Computed values

formula, space group, case, method, remark, surface energy per unit area [J m⁻²], observed
MnNi₂Ge₂, "Cmcm, orthorhombic", "(001) surface plane, t_film = 9.6 Å", PBE, doubtful: it includes the strain energy of another functional's geometry, 0.64, -
tetragonal MoSi₂, -, "(110) surface plane, t_film = 9.0 Å", PET-MAD-S 1.6 (machine-learned potential), -, 2.19, -
zincblende FeN, "F4̄3m, cubic", "(110) surface plane, t_film = 22.1 Å", RPBE, doubtful: it includes the strain energy of another functional's geometry, 1.63, -
MgO, F-43m, "(110) surface, 9.6 Å film", PET-OMAD-S (machine-learned potential), -, 1.44, MgO (Fm-3m): mean surface energy = 1 J/m² (298 K)
ZrHfN₂, "P4/mmm, tetragonal", "(110) surface plane, t_film = 6.8 Å", PBEsol, -, 1.64, -
IrCuAl₂, "P4/mmm, tetragonal", "(110) surface plane, t_film = 8.4 Å", PBE, doubtful: it includes the strain energy of another functional's geometry, 1.30, -
α-ThSi₂, -, "(110) surface plane, t_film = 4.3 Å", r²SCAN, -, 1.09, -
B32 NaTl, -, "(001) surface plane, t_film = 3.7 Å", PBE, doubtful: it includes the strain energy of another functional's geometry, 0.33, -
SnGeO4, P-421m, "(001) surface, 12.2 Å film", rigid-ion Morse (force field), -, 2.82, -
HfNbCN, "R3m, rhombohedral", "(112̄0) surface plane, t_film = 4.8 Å", MACE-MPA-0 (machine-learned potential), -, 2.71, -
ZnO, "F4̄3m, cubic", "(110) surface plane, t_film = 8.0 Å", Tersoff (force field), -, 0.65, -
Cr₃Se₄, "C2/m, monoclinic", "(001) surface plane, t_film = 11.2 Å", PBEsol, -, 1.23, -